DFT results

GFN1-xTB (tight binding) predicts that GaAl2P3 (space group P3m1) has a G<sub>H</sub> of 36.89 GPa, an aggregate Young's modulus Y (VRH) of 93.45 GPa, an elastic tensor component C<sub>11</sub> of 123.1 GPa, an elastic tensor component C<sub>12</sub> of 42.74 GPa, an elastic tensor component C<sub>13</sub> of 34.79 GPa and an elastic tensor component C<sub>33</sub> of 129.6 GPa. Stillinger-Weber (force field) predicts that Cd<sub>4</sub>ZnTe<sub>5</sub> (space group Cm, No. 8) has a G<sub>H</sub> of 20.06 GPa and an aggregate Young's modulus Y (VRH) of 52.34 GPa.